Calculated properties

When Al3Fe5 in #65 is calculated with MEAM (force field), the bulk modulus is 133 GPa.
We ran PBEsol on Fe5MnPt4 in #123 and found that its bulk modulus is 203 GPa.
When Ba2Cl6Sr in #189 is calculated with PBEsol, the bulk modulus is 40 GPa.
When K2PdF3Cl in Amm2 is calculated with SevenNet-0 (machine-learned potential), the bulk modulus is 19 GPa.
When AsAu2KO4 in #23 is calculated with r2SCAN, the bulk modulus is 34 GPa.
When AuCu8 in #139 is calculated with r2SCAN, the bulk modulus is 162 GPa.
When Hf2NbSn in #63 is calculated with PET-OMat-S (machine-learned potential), the bulk modulus is 123 GPa.
When InAlPSb in P-4m2 (on the lattice of InGaPSb) is calculated with PBEsol, the bulk modulus is 61 GPa.